Calculated properties

P42/nmc tetragonal Hf₀.₅Zr₀.₅O₂, Sc on 6.25% of cation sites, compensating O vacancies on 1.56% of O sites, film constrained in plane to the (001) net of the polar phase, biaxially strained by -3%, own lowest-energy orientation, alloy modeled by one Hf₁₅Zr₁₅Sc₂O₆₃ SQS
functional: LDA
remark: the same calculation in r2SCAN+rVV10 missed its lab check
energy relative to the polar Pca21 film: -19.3 meV per formula unit